Q: What does r²SCAN+rVV10 give for the strontium gold cadmium oxide Sr₂Au₅Cd₆O₂ in I4/mmm, no. 139?
A: The E_form is -0.90 eV/atom.

Task: estimate the r²SCAN result for BaGaSbO in Pmn2₁, no. 31 (no spin).
Answer: E_form -1.59 eV/atom

Task: estimate the r²SCAN+rVV10 result for zinc blende cadmium(II) telluride.
Answer: E_form -0.52 eV/atom
In experiments on CdTe (F-43m), the formation enthalpy is -22.1 kcal/mol (zincblende).

Q: What does r²SCAN give for the Tm-Ni-Sn compound TmNiSn in Pnma, no. 62?
A: The E_form is -0.71 eV/atom.

Q: What does r²SCAN+rVV10 give for ZnSnPo₂ in P3m1, no. 156?
A: The E_form is -0.15 eV/atom.

Q: What does r²SCAN give for Na₃TeF in P6₃/mmc, no. 194?
A: The E_form is -1.85 eV/atom.

Task: estimate the r²SCAN result for Ba5Cu42P10 in P4/mmm.
Answer: E_form -0.27 eV/atom

Task: estimate the r²SCAN result for the thorium iridium phosphide ThIrP in I4₁md, no. 109.
Answer: E_form -1.40 eV/atom